First-principles data

a polycrystalline hcp Ru interconnect line with no liner (trench depth = 2 × width, 295 K, diffuse wall scattering, grains as long as the line is wide) was studied in r2SCAN + a Boltzmann-Landauer line model (remark: not checked against measurements; some of the line model's inputs missed their lab checks; the comparison may favor copper; the functionals differ widely on the bulk resistivity; the grain boundaries' resistance may not be converged), where its ratio of its resistance to that of a Cu line with a 1 nm liner (10 nm wide trench) equals 1.37, its ratio of its resistance to that of a Cu line with a 1 nm liner (20 nm wide trench) equals 1.97 and its ratio of its resistance to that of a Cu line with a 1 nm liner (50 nm wide trench) equals 2.72.
a polycrystalline fcc Au interconnect line with no liner (trench depth = 2 × width, 295 K, diffuse wall scattering, grains as long as the line is wide) was studied in r2SCAN + a Boltzmann-Landauer line model (remark: not checked against measurements; some of the line model's inputs missed their lab checks; the comparison may favor copper; the functionals differ widely on the bulk resistivity; the grain boundaries' resistance may not be converged; the grain boundaries' resistance may depend on the cell), where its ratio of its resistance to that of a Cu line with a 1 nm liner (10 nm wide trench) equals 0.899, its ratio of its resistance to that of a Cu line with a 1 nm liner (20 nm wide trench) equals 1.17 and its ratio of its resistance to that of a Cu line with a 1 nm liner (50 nm wide trench) equals 1.41.
a polycrystalline C11b MoSi2 interconnect line with no liner (trench depth = 2 × width, 295 K, diffuse wall scattering, grains as long as the line is wide) was studied in r2SCAN + a Boltzmann-Landauer line model (remark: not checked against measurements; some of the line model's inputs missed their lab checks; the comparison may favor copper; the grain boundaries' resistance may depend on the cell; the grain boundaries' resistance may not be converged), where its ratio of its resistance to that of a Cu line with a 1 nm liner (10 nm wide trench) equals 29.0, its ratio of its resistance to that of a Cu line with a 1 nm liner (20 nm wide trench) equals 31.8 and its ratio of its resistance to that of a Cu line with a 1 nm liner (50 nm wide trench) equals 27.2.